crystal & symmetry & theory & free-ion μ$_{eff}$ of the f ion at room temperature [Bohr magnetons] \\
\hline
Dy$_2$O$_2$(CN$_2$) & P$\bar{3}$m1 & the free ion's multiplets & 10.6 \\